Calculated properties

* tin telluride (Sn2Te5) (#12), (010) face, film 8.6 angstroms in thickness: HSE06 IP 5.03 eV
* HKO (#14), neutral copper in an interstitial position, supercell size: 24 atoms: HSE06 calculated largest energy gap near the Fermi level 1.631 eV, calculated E_LUMO − E_HOMO 1.008 eV, total spin moment per cell 1 μB, maximum site-projected spin moment 0.109 μB
* NiS2 (nickel disulfide) (#14): r2SCAN+rVV10 (remark: doubtful: the gap is so narrow that the bands may be crossed or inverted) calculated smallest direct gap 0.577 eV
* ordered W0.6Mo0.4 (0001) (#166), film 9.1 angstroms in thickness: WC calculated E_gap 0.00 eV
* Ge11Si (#5): PBEsol calculated E_LUMO − E_HOMO 0.113 eV
* intermetallic Ca2Mg5Y (100) (#139), film 13.3 angstroms in thickness: LDA E_vac − E_F 3.41 eV
* Mg2Y3Au2AgIn (Cm), Cu substituting for Au, 1 in 6: WC (remark: doubtful: it includes the strain energy of another functional's geometry) substitution energy E_sub 1.53 eV
* ε-indium monoselenide (#187), rhenium-on-indium substitution (site 2 of 2), 1-in-16 replacement: r2SCAN+D3(BJ) (remark: doubtful) total spin moment per cell 0.000 μB, maximum site-projected spin moment 0.000 μB
* NaCaCoH6 (F-43m), neutral Ca vacancy, 36-atom cell: WC calculated largest energy gap near the Fermi level 1.863 eV, calculated E_LUMO − E_HOMO 0.000 eV
* CoS2O6F2 (P-3), sheet, 1 layer: rVV10 cleaving energy 0.21 J m-2
* intermetallic Mg6Ir2Ag (#164), cadmium-on-magnesium substitution (next to 4 Ir and 10 Mg), 1-in-24 replacement: OFR2 (remark: doubtful: it includes the strain energy of another functional's geometry) substitution energy E_sub 0.16 eV
* HfTa2Al2, (100) film, about 11 Å thick (on the ordered crystal's own axes): r2SCAN E_vac − E_F 4.12 eV